Simulation summary

Q: What does transition-state theory on rev-vdW-DF2//r2SCAN+rVV10 give for the reaction O-H* + MoO2Cl2 → O-MoO2Cl* + HCl at a full inhibitor layer of butylphosphonic acid (bound by BuPO3H2 + OH* → PC4H10O3* + H2O; 3.4 per nm²) on a-SiO2 slab with 4.1 surface OH per nm² (1.45 nm² supercell, gas pressure 10 Pa) (remark: not checked against measurements; an unconfirmed saddle; one patch of a glass that a learned potential made; the separated products may be too high; the slab has a lower form; with estimated vibrations)?
A: The base-10 logarithm of the per-site net rate in s⁻¹ at 250 °C, assuming no competing reactions is -14.6, the base-10 logarithm of the per-site net rate in s⁻¹ at 400 °C, assuming no competing reactions is -11.4 and the base-10 logarithm of the per-site net rate in s⁻¹ at 550 °C, assuming no competing reactions is -9.3.

Q: What does transition-state theory on optB88-vdW//r2SCAN+rVV10 give for the reaction N-H* + MoCl5 → N-MoCl4* + HCl on (111)-oriented TiN terminated by a full monolayer of NH instead of the next plane of nitrogen (0.93 nm² supercell, gas pressure 10 Pa) (remark: r2SCAN+rVV10 missed its lab check on sticking probabilities; a lower path may exist; crowded by its periodic images; the adsorbed molecule is an ion)?
A: The base-10 logarithm of the per-site net rate in s⁻¹ at 150 °C, assuming no competing reactions is -5.5, the base-10 logarithm of the per-site net rate in s⁻¹ at 250 °C, assuming no competing reactions is -2.2, the base-10 logarithm of the per-site net rate in s⁻¹ at 350 °C, assuming no competing reactions is 0.1 and the base-10 logarithm of the per-site net rate in s⁻¹ at 450 °C, assuming no competing reactions is 1.7.

Task: estimate the transition-state theory on r2SCAN+rVV10 result for the reaction Mo(NtBu)2(NMe2)2 → Mo(NtBu)(NMe2)2* + NtBu* (Mo(NtBu)2(NMe2)2 = bis(tert-butylimido)bis(dimethylamido)molybdenum) at a full inhibitor layer of ethanol (bound by EtOH → C2H5O* + ½ H2; 6.7 per nm²) on clean (110) surface of tungsten (1.48 nm² supercell, gas pressure 10 Pa) (remark: not checked against measurements; a structure isn't fully relaxed; from a constrained structure, not a true saddle; its electronic state is in doubt; the final products' energy is unknown; the inhibitors move aside, over an unknown barrier; with estimated vibrations).
Answer: base-10 logarithm of the per-site net rate in s⁻¹ at 150 °C, assuming no competing reactions -89.8, base-10 logarithm of the per-site net rate in s⁻¹ at 250 °C, assuming no competing reactions -73.9 and base-10 logarithm of the per-site net rate in s⁻¹ at 350 °C, assuming no competing reactions -63.1

Q: What does transition-state theory on rev-vdW-DF2//r2SCAN+rVV10 give for the reaction [C2H3O2]* + HfCl4 → Cl* + [C2H3O2]HfCl3* at a full inhibitor layer of acetic acid (bound by AcOH → C2H3O2* + ½ H2; 7.6 per nm²), less one molecule per cell, on clean (0001) surface of ruthenium (1.57 nm² supercell, gas pressure 10 Pa) (remark: not checked against measurements; a higher saddle may lie on the way; the product can fall back, so it assumes a further step that takes 1 s; with estimated vibrations)?
A: The base-10 logarithm of the per-site net rate in s⁻¹ at 150 °C, assuming no competing reactions is 1.7, the base-10 logarithm of the per-site net rate in s⁻¹ at 250 °C, assuming no competing reactions is 0.0 and the base-10 logarithm of the per-site net rate in s⁻¹ at 350 °C, assuming no competing reactions is -2.1.

Task: estimate the transition-state theory on HSE06-D3(BJ)//r2SCAN+rVV10 result for the reaction [C2H3O2]* + HfCpCl3 → Cl* + [C2H3O2]Hf(C5H5)Cl2 (HfCpCl3 = trichloro(cyclopentadienyl)hafnium) at a full inhibitor layer of acetic acid (bound by AcOH + NH2* → C2H3O2* + NH3; 4.3 per nm²) on amorphous Si3N4 with surface densities of 4.3 NH2 and 4.3 NH per nm² (1.16 nm² supercell, gas pressure 10 Pa) (remark: not checked against measurements; from a constrained structure, not a true saddle; its edge-sharing tetrahedra may be unusually reactive; one patch of a glass that a learned potential made; the slab has a lower form; the true top may be higher; with estimated vibrations).
Answer: base-10 logarithm of the per-site net rate in s⁻¹ at 150 °C, assuming no competing reactions -8.3, base-10 logarithm of the per-site net rate in s⁻¹ at 250 °C, assuming no competing reactions -7.5 and base-10 logarithm of the per-site net rate in s⁻¹ at 350 °C, assuming no competing reactions -6.9

Q: What does transition-state theory on optB88-vdW//r2SCAN+rVV10 give for the reaction O-[C2H5]* + MoCl5 → O-MoCl4* + [C2H5]Cl at a full inhibitor layer of iodoethane (bound by EtI + H* → C2H5* + HI; 4.5 per nm²) on amorphous Al2O3 with 7.2 OH per nm² (1.11 nm² cell, gas at 10 Pa) (remark: not checked against measurements; from a constrained structure, not a true saddle; one patch of a glass that a learned potential made; the slab has a lower form; with estimated vibrations)?
A: The base-10 logarithm of the per-site net rate in s⁻¹ at 250 °C, assuming no competing reactions is -17.4, the base-10 logarithm of the per-site net rate in s⁻¹ at 400 °C, assuming no competing reactions is -14.0 and the base-10 logarithm of the per-site net rate in s⁻¹ at 550 °C, assuming no competing reactions is -11.9.

Task: estimate the transition-state theory on HSE06-D3(BJ)//r2SCAN+rVV10 result for the reaction [C6H5N]H* + Hf(NMe2)4 → [C6H5N]Hf(NMe2)3* + HNMe2 (Hf(NMe2)4 = tetrakis(dimethylamido)hafnium) at a full inhibitor layer of aniline (bound by aniline + OH* → C6H6N* + H2O; 4.2 per nm²) on amorphous HfO2 with 6.7 OH per nm² (1.19 nm² cell, gas at 10 Pa) (remark: not checked against measurements; a higher saddle may lie on the way; an unconfirmed saddle; one patch of a glass that a learned potential made; with estimated vibrations).
Answer: base-10 logarithm of the per-site net rate in s⁻¹ at 150 °C, assuming no competing reactions -20.3, base-10 logarithm of the per-site net rate in s⁻¹ at 250 °C, assuming no competing reactions -17.6 and base-10 logarithm of the per-site net rate in s⁻¹ at 350 °C, assuming no competing reactions -15.8

Q: What does transition-state theory on r2SCAN+rVV10 give for the reaction [C4H9O3P]H* + MoCl5 → [C4H9O3P]MoCl4* + HCl at a full inhibitor layer of butylphosphonic acid (bound by BuPO3H2 → PC4H10O3* + ½ H2; 5.9 per nm²), less one molecule per cell, on clean (110) surface of molybdenum (1.54 nm² supercell, gas pressure 10 Pa) (remark: not checked against measurements; each molecule is taken to wait as the bound ion; from a constrained structure, not a true saddle; the adsorbed precursor is ionized, so this holds only at about one per cell; the reference layer relaxed to a lower form; with estimated vibrations)?
A: The base-10 logarithm of the per-site net rate in s⁻¹ at 250 °C, assuming no competing reactions is -12.1, the base-10 logarithm of the per-site net rate in s⁻¹ at 400 °C, assuming no competing reactions is -6.8 and the base-10 logarithm of the per-site net rate in s⁻¹ at 550 °C, assuming no competing reactions is -3.4.